Computed values

V_O near the a-Al2O3/a-InGaZn4O7 interface, 6.7 Å into the amorphous InGaZn4O7 from interface 2, total charge +1, reaction: H in the O vacancy → the vacancy + H on a nearby anion; HSE06 + transition-state theory with a kT/h prefactor (remark: one path at one site in one model; the products have a lower arrangement; not checked against measurements); log10 of the ZPE-corrected reverse rate constant in s⁻¹ at 125 °C -6.1; log10 of the ZPE-corrected reverse rate constant in s⁻¹ at 400 °C 1.9
the aqueous reaction HF + Si(OH)3(OSiF3) → SiF3(OH) + SiF(OH)3, undissociated molecules at 1 mol/L in pure water, no explicit solvent; DLPNO-CCSD(T)/CBS//B3LYP-D4 plus ωB97M-V/SMD solvation (remark: checked against only a few measurements; the continuum hydrates HF too weakly); Gibbs free energy change for the reaction at 25 °C -33.7 kJ mol⁻¹
intermediate in the aqueous oxidation of the Si-C bond of Si(OH)3-CH2SiH3 (a cluster model of SiC or SiCO) by H2O2 with F⁻, 3 further explicit waters, etchant at 1 mol/L, its parts already together, multistep oxidation; at this point: adduct; ωB97M-V/SMD//B3LYP-D4; bond order (Wiberg) of the Si–C linkage to the departing fragment 0.73; IAO charge on the central Si atom 1.77 e; net atomic charge of the leaving C from IAO population analysis -1.11 e
oxygen vacancy near the a-Al2O3/β-Ga2O3(-201) interface, 3.1 Å into the β-Ga2O3 from interface 2, at a site bonded to 3 Ga; DFT-r2SCAN (remark: one site in one model; the same calculation in HSE06 missed its lab check); defect transition energy (+2/0) measured upward from the top of the β-Ga2O3 valence band 2.38 eV
layer of adsorbed N(CH3)2 on aluminum-terminated Al3Ti (110), A = 1.4 nm²; rev-vdW-DF2 (remark: not checked against measurements); mean energy of formation per adspecies at a surface density of 5.7 nm⁻², relative to CH4(g), NH3(g) and H2(g) 1.37 eV; mean energy of formation per adspecies at a surface density of 6.4 nm⁻², relative to CH4(g), NH3(g) and H2(g) 1.64 eV
N(ads) on Mo(110) predosed with O to 10.7 atoms per nm², A = 1.12 nm²; rev-vdW-DF2 (remark: the layer rearranges into a higher form than its reference, and a lower one may exist; the layer has a lower arrangement that the search missed); nearest surface Mo distance from adsorbate N 1.96 Å
Si0.5Ge0.5(100)-(2×1), with one Cl on each dimer atom versus amorphous SiO2 with 4.1 OH per nm², initial uptake of AsH3 with no inhibitor, under 10 Pa of precursor; transition-state theory on rev-vdW-DF2//r2SCAN+rVV10 (no better than guessing on published processes) (remark: this method missed its lab check on sticking probabilities; first steps on ideal surfaces, not a film's selectivity; one patch of a glass that a learned potential made; the limits are for a further step that takes 1 s or no time; the slab has a lower form; this approach missed its lab check on selectivity); lower limit of log10 of the uptake-rate selectivity for Cl-terminated SiGe over SiO2 at 400 °C 6.5; lower limit of log10 of the uptake-rate selectivity for Cl-terminated SiGe over SiO2 at 500 °C 5.6; lower limit of log10 of the uptake-rate selectivity for Cl-terminated SiGe over SiO2 at 600 °C 4.9; log10 uptake rate ratio (Cl-terminated SiGe over SiO2, 400 °C, upper bound) 9.2; log10 uptake rate ratio (Cl-terminated SiGe over SiO2, 500 °C, upper bound) 8.0; log10 uptake rate ratio (Cl-terminated SiGe over SiO2, 600 °C, upper bound) 7.0
Li-Mg-Tl compound Li2MgTl in Fm-3m; r2SCAN + Boltzmann transport with electron-phonon scattering (remark: this method missed its lab check on Hall coefficients for a constant mean free path); weak-field ordinary Hall coefficient at 295 K 1.32 ×10⁻¹⁰ m³/C; phonon-limited Hall mobility μH at 295 K 12 cm²/Vs
ZnO (P63mc) with Si on 6.25% of the Zn sites (2.6×10²¹ cm⁻³), periodic array of neutral dopants, at the undoped r2SCAN lattice, no spin-orbit coupling; LAK on r2SCAN geometries (remark: not checked against measurements); doped-to-undoped band velocity ratio at the Fermi surface, corrected for supercell band folding 0.96; fraction of spectral weight remaining in the unfolded band at the Fermi surface (FS) 74 %; proportion of the band's wavefunction weight on Si sites at E = EF 2.0 %; projected weight of the undoped band on the atom to be replaced, at the Fermi surface 2.6 %
amorphous indium-zinc oxide (2:1 In:Zn), O atom (neighbours In at 2.10 Å (which has 6 O), In at 2.10 Å (6 O), Zn at 2.14 Å (5 O), In at 2.18 Å (4 O); 2.84 Å from the defect) at an O vacancy holding one H (charge 0; as H on metal; the missing O was bonded to 2 In and 1 Zn; nearest metals In at 2.0 Å, In at 2.0 Å, Zn at 3.0 Å, Zn at 3.3 Å and In at 3.7 Å); LAK on r2SCAN geometries (remark: a learned potential made the glass; it may ionize in a larger cell; this form is never the stable one in HSE06); s-like net spin within the atom's PAW radius 0.008 electrons; on-site p spin magnetisation within the PAW radius 0.073 electrons
Hf0.5Zr0.5O2:Ti (6.25 cat%) in the monoclinic P21/c phase, Hf15Zr15Ti2O64 SQS supercell, one configuration, matched to the polar phase's (111) plane at -1% biaxial strain, own lowest-energy orientation; HSE06 on r2SCAN+rVV10 geometries (remark: not checked against measurements; the monoclinic phase is strongly distorted); total energy relative to the ferroelectric orthorhombic (Pca2_1) film -20.4 meV per formula unit
bond scission in Mo(HI)NI2* to give MoNI2* and HI* on a β-Mo2N(001) slab terminated by Mo and N atoms; harmonic transition-state theory on RPBE//rev-vdW-DF2 (remark: a lower path, on which other bonds change too, may exist; only an estimate, as no saddle converged); log10(kf/s⁻¹) at 200 °C 6.7; log10(kf/s⁻¹) at 300 °C 7.8; log10(kf/s⁻¹) at 400 °C 8.5; log10 kb (s⁻¹ per site, unit coverages) at 300 °C 5.0
non-polar orthorhombic (Pbcn) Hf0.5Zr0.5O2 with Cd on 3.12% of the cation sites and compensating vacancies on 1.56% of the O sites, stress-free, one quasi-random Zr16Hf15CdO63 cell; r2SCAN+rVV10; volume/cation 36.58 Å3
gaseous WH(O)(SiH3O)Cl2; ωB97X-D3(BJ); μ_tot 2.64 D
gaseous SnH3, name: tin trihydride; B2GP-PLYP-D3(BJ)//ωB97X-D3(BJ) (remark: not checked against measurements); vertical IE 8.36 eV; adiabatic ionization energy 7.56 eV; vertical first electron affinity 1.26 eV; adiabatic electron affinity (AEA) 1.82 eV; VDE of the anion 2.28 eV
baddeleyite (O2Zr), Ta substitutional on Zr, most stable configuration of each charge state; DFT-HSE06 (remark: not checked against measurements); transition level ε(0/+) measured from the VBM 4.62 eV; pressure coefficient of the energy separation from the VBM up to the (+1/0) level 10 meV/GPa; linear pressure coefficient of E_CBM − ε(+1/0) -14 meV/GPa
dipolar dissociation (DD) channel e⁻ + SbHF2 → F⁻ + [SbHF]⁺ + e⁻ (gas phase); PBE0-D3(BJ)//ωB97X-D3(BJ) (remark: not checked against measurements); Eth (thermochemical, 0 K) 10.02 eV
the aqueous cleavage of the Si-O bond of SiF3-OSiH3 (a cluster model of SiO2) by HF with H3O⁺, 3 further explicit waters, etchant at 1 mol/L, its parts already together, associative path; ωB97M-V/SMD//B3LYP-D4 (remark: this method missed its lab check); contribution of the gas-phase electronic energy to Δ‡G at T = 25 °C -38.9 kJ mol⁻¹; solvation part of ΔG_act (continuum model, T = 25 °C) 16.3 kJ mol⁻¹; ΔZPVE term in ΔG‡ (25 °C) 13.7 kJ mol⁻¹; thermal correction to ΔH‡ at 25 °C (ZPE not included) 2.9 kJ mol⁻¹; entropy term (-TΔS) of the free energy barrier at 25 °C 48.4 kJ mol⁻¹
reaction Ti(CH3CH(CH3)O)* → Ti* + CH3CH(CH3)O* on Si-terminated C54-TiSi2(111); harmonic transition-state theory on rev-vdW-DF2 (remark: this method missed its lab check on barriers; no saddle was found on the path); log10(kf/s⁻¹) at 200 °C -0.2; log10(kf/s⁻¹) at 300 °C 2.1; log10(kf/s⁻¹) at 400 °C 3.8; log10 kb (s⁻¹ per site, unit coverages) at 300 °C 10.8
the gas-phase reaction CF3Cl → CF2Cl + F; CCSD(T)//PBE0-D3(BJ); BDE at 298 K 509.7 kJ mol⁻¹
amorphous InGaZnO_x (In/Ga/Zn molar ratio 1/3/2), Ga atom (with a share of the trapped electrons; neighbours O at 1.84, 1.89 and 1.91 Å; nearest metal In at 2.70 Å; 1.37 Å from the defect) at an O vacancy holding one H (charge -1; as H on metal; the missing O was bonded to 3 Ga; nearest metals Ga at 1.4 Å, In at 2.1 Å, Zn at 2.4 Å, Ga at 3.3 Å and Ga at 3.4 Å); HSE06 ΔSCF on r2SCAN geometries (remark: not checked against measurements; a learned potential made the glass; metals trap two of the electrons, and in HSE06 such forms are almost never as stable as charge +1; without the cell's charged background, about 0.2 eV higher per unit of positive charge); Ga 2p core-level shift (CLS) from the mean Ga binding energy in the pristine film -0.64 eV
Ti-alloyed polar Pca2₁ ZrO2 with Ti on 6.25% of cation sites, fully relaxed (zero stress), one Zr30Ti2O64 SQS realization, single ferroelectric domain, Voigt axes 1 ∥ long lattice vector and 3 ∥ P counted from fluorite; DFT-PBEsol (remark: not checked against measurements); d33 piezoelectric coefficient -3.0 pm/V; d31 piezoelectric coefficient -5.9 pm/V; d32 piezoelectric coefficient -3.6 pm/V; d15 piezoelectric coefficient -6.3 pm/V; d24 piezoelectric coefficient 9.1 pm/V; film piezoelectric modulus d33,f under substrate clamping, along c -5.55 pm/V
TiN in Fm-3m, under a constant hydrostatic tension of 2 GPa, in tension along [111], other stresses relaxed, stress and strain counted from the hydrostatic state; DFT-r2SCAN (remark: past the first instability in r2SCAN); volumetric strain at a tensile strain of 15% 9.1 %; volumetric strain at a tensile strain of 17.5% 10.9 %; volumetric strain at a tensile strain of 20% 12.8 %; volumetric strain at a tensile strain of 22.5% 14.8 %; volumetric strain at a tensile strain of 25% 16.8 %; volumetric strain at a tensile strain of 27.5% 18.9 %
the reaction cyclo[C(CHCH)CHCHCHCH]* + O* → cyclo[C(CHC)CHCHCHCH]* + OH* on Ru(0001); harmonic transition-state theory on optB88-vdW//rev-vdW-DF2 (remark: the same calculation in rev-vdW-DF2 missed its lab check on barriers); lg(kf/s⁻¹) at 200 °C, site-normalised, unit coverages -1.4; lg(kf/s⁻¹) at 300 °C, site-normalised, unit coverages 1.2; lg(kf/s⁻¹) at 400 °C, site-normalised, unit coverages 3.1; log10 kb (s⁻¹ per site, unit coverages) at 300 °C 5.1